Computed values

| Compound | Symmetry | Case | Theory | g(E_F), electronic density of states per atom at the Fermi level [states/(eV atom)] |
|---|---|---|---|---|
| HfAl | Cmcm | randomly placed Hf atoms on Al sites, 6.2 per 100 lattice sites, or 12% of the Al sites | LDA on PBEsol geometries | 0.66 |
| PtAl | P213 | Al lattice sites left vacant at random, 6.2 per 100 lattice sites, or 12% of the Al sites | LDA on PBEsol geometries | 0.36 |